With DFT (r2SCAN), we obtain for Mg₁₄AlSi (Amm2) a resistivity × MFP, worst axis of 17.2 ×10⁻¹⁶ Ω m².

With DFT (r2SCAN), we obtain for MgIn₅Sn₄ (P4/mmm) a resistivity × MFP, worst axis of 9.29 ×10⁻¹⁶ Ω m².

With DFT (r2SCAN), we obtain for Ba₂SrMg (P4/mmm) a resistivity × MFP, worst axis of 42.0 ×10⁻¹⁶ Ω m² and a transport spin polarisation of -1 %.

Calculations on AgAu5In2 (Pbam) with DFT (r2SCAN) yield a resistivity × MFP, worst axis of 11.0 ×10⁻¹⁶ Ω m².